First-principles data

Calculations on Zn substituting for Al (next to 6 Cu) in TiCu7Al5 (C2) (1 in 10) with PBEsol yield a density of states within about 0.4 eV of the Fermi level of 0.387 states/eV per atom. Calculations on Sr3Ga2Al2 (C2/m) with mBEEF yield a density of states within about 0.4 eV of the Fermi level of 0.518 states/eV per atom.